1. Y3Mg2Al [P4/mmm], on the lattice of Y3Ag2Al: DFT (r2SCAN) room-temperature resistivity 77 micro-ohm cm
2. Sc4La [I4/m]: DFT-PBEsol (remark: doubtful) room-temperature resistivity 136 micro-ohm cm
3. Zr3Au2Ga [P4/mmm]: DFT-PBEsol room-temperature resistivity 21 micro-ohm cm
4. Ca2Pd2In [Immm]: DFT (r2SCAN) room-temperature resistivity 15 micro-ohm cm
5. NbTa2W3 [P-3m1]: DFT-PBEsol room-temperature resistivity 7 micro-ohm cm
6. Ta3MoZn2C2 [P3m1]: DFT-PBEsol room-temperature resistivity 39 micro-ohm cm
7. TaTiN2 [P-62m]: DFT-PBEsol room-temperature resistivity 24 micro-ohm cm
8. La3Te2S [P-3m1]: DFT (r2SCAN) room-temperature resistivity 46 micro-ohm cm
9. ScSb [P63/mmc], at 0.5 GPa: DFT-PBEsol room-temperature resistivity 18 micro-ohm cm
10. ZrTiAg2Cu2In2 [P-4m2]: DFT-PBEsol room-temperature resistivity 25 micro-ohm cm
11. La3N2S [P-3m1]: DFT (r2SCAN) room-temperature resistivity 37 micro-ohm cm
12. W2N [Pnnm]: DFT (r2SCAN) room-temperature resistivity 39 micro-ohm cm; vs lab value: W2N (β, Fm-3m): resistivity = 71 μΩ cm (298 K)